{"formula": "monoclinic ZrTa2N4", "sg": "C2/m", "xc": "r2SCAN", "ρ [g cm⁻³]": 9.83, "cohesive energy [eV per atom]": 7.25, "D(EF) [per eV per atom]": 0.35}
{"formula": "rhombohedral InSb2Se4", "sg": "R-3m", "xc": "r2SCAN+rVV10", "net magnetization [Bohr magnetons per atom]": 0.00}
{"formula": "tetragonal Mg3Ag2", "sg": "I4/mmm", "case": "(110) surface plane", "xc": "r2SCAN", "surface formation energy [J/m2]": 0.90}
{"formula": "monoclinic Sr4Cu2O7", "sg": "P2_1/c", "xc": "derived from AMSET without the carriers' screening of phonons (r2SCAN's bands fitted to HSE06's, with spin-orbit coupling), and from the phonons' Boltzmann equation (r2SCAN+U)", "peak n-type ZT at room temperature with the calculated lattice thermal conductivity": 0.019}
{"formula": "cubic Hf2MoIr", "sg": "Fm-3m", "case": "(331) surface plane", "xc": "r2SCAN", "electron work function [eV]": 4.02}
{"formula": "orthorhombic Ti2GeO5", "sg": "Pmmn", "xc": "HSE06", "calculated Eg^dir [eV]": 3.70, "ρ [g cm⁻³]": 4.16, "ΔE vs. competing phases [meV per atom]": 223}
{"formula": "tetragonal HgBeSe2", "sg": "I-42d", "xc": "G0W0@r2SCAN", "minimum vertical gap from one-shot GW before the excitonic correction [eV]": 2.13}
{"formula": "tetragonal ZnBeSe2", "sg": "I-42d", "xc": "HSEsol", "formation energy [eV per atom]": -0.90}
{"formula": "orthorhombic Ca2Si", "xc": "HSE06+D3", "atomic volume [Å³/atom]": 25.9}
{"formula": "ReNi2", "sg": "Immm", "xc": "r2SCAN", "charge-current spin polarization Pj (majority spin positive) [%]": 0.00, "minimum plasma frequency over all directions [eV]": 2.69, "maximum directional plasma frequency ωp,max [eV]": 6.56, "bulk resistivity times mean free path, ρ0λ [10⁻¹⁶ Ω m²]": 13.7, "best-axis resistivity scaling figure of merit ρ0 × λ [10⁻¹⁶ Ω m²]": 7.3, "resistivity × electron MFP, worst axis [10⁻¹⁶ Ω m²]": 32.9}
{"formula": "R-phase BiFeO3", "xc": "r2SCANh", "calculated Eg^dir [eV]": 3.27, "calculated band-gap energy (incl. SOC) [eV]": 3.11, "ρ [g cm⁻³]": 8.37, "ΔE vs. competing phases [meV per atom]": 10, "lab value": "density = 8.33 g/cm³ (rhombohedral R3c, powder, X-ray density, XRD Rietveld)"}
{"formula": "Ca3Cu2(AsO4)4", "sg": "P1", "xc": "r2SCAN+U", "K0 [GPa]": 39}
{"formula": "monoclinic Mg3Mo2O7", "sg": "Cc", "xc": "r2SCAN+U with independent particles and r2SCAN+U's gap", "spread in the absorption edge across light polarizations [eV]": 0.35, "high-frequency dielectric constant ε∞ in the independent-particle approximation": 5.90, "absorption coefficient at 589 nm [per μm]": 11.97}
{"formula": "orthorhombic Ac3BiO7", "sg": "Cmcm", "xc": "HSE06", "formation energy [eV per atom]": -2.70}
{"formula": "TbCu2In", "sg": "Fm-3m", "xc": "r2SCAN+rVV10", "spectral width of the hyperbolic region [eV]": 0.00, "chroma": 7, "CIE L*": 75, "redness (a*)": -5, "b*": 4, "minimum plasma frequency over polarization directions [eV]": 4.95}
{"formula": "In2SeS2", "sg": "I41md", "xc": "r2SCAN+rVV10", "min. optical phonon freq. (Γ point) [1/cm]": 31, "max. Gamma-point phonon frequency (incl. LO/TO splitting) [1/cm]": 354, "mean infrared-active phonon frequency [1/cm]": 92}